compound	space group	system	functional	remark	result
Al₂CoCu₉	P3̄m1, No. 164	at 2.5 GPa	GGA-PBEsol	-	electronic density of states near the Fermi level (within about 0.4 eV) 0.493 states/eV per atom; spin polarization near the Fermi level -35.15 %; maximum local spin moment 1.345 μ_B
ordered CuS₀.₅Se₀.₅	P3m1, No. 156	+1.5% biaxial strain in the (0001) plane, other dimensions held	vdW-DF2	-	electronic density of states near the Fermi level (within about 0.4 eV) 0.319 states/eV per atom
C₁₂HgLi	P6/mmm, No. 191	on the lattice of LiZnC12	GGA-PBE	doubtful: it relaxed to a cell whose proportions differ from the given one's by over 8%	electronic density of states near the Fermi level (within about 0.4 eV) 0.134 states/eV per atom
CIn₂Pt₁₀S	Pmmm, No. 47	at 3 GPa	GGA-PBEsol	-	electronic density of states near the Fermi level (within about 0.4 eV) 0.389 states/eV per atom